GLLB-SC gives CdPbSSe (space group P-6m2) (on the lattice of MgPbSSe) a theoretical min. direct gap of 1.349 eV.